DFT results

Calculations on a shorted Mo(110)/t-HfO<sub>2</sub>(100) (P42/nmc)/Mo(110) capacitor (8 cation planes thick, clamped to the polar phase's lattice, pseudocubic indices, fourfold axis in the plane along the polar phase's long axis, bcc Mo strained to fit the film, abrupt single-domain model) with RPBE on r2SCAN+rVV10 geometries (remark: not checked against measurements) yield an out-of-plane electric field strength in the film of 0.1 MV/cm.

Calculations on MoCl5 adsorbed on a full inhibitor layer of trimethoxy(phenyl)silane (bound by SiPh(OMe)3 → SiC9H13O3* + ½ H2; 1.3 per nm²) on bare W(110) (1.48 nm² cell) with rev-vdW-DF2//r2SCAN+rVV10 (remark: not checked against measurements) yield a molecular adsorption energy (negative if bound) of -3.01 eV.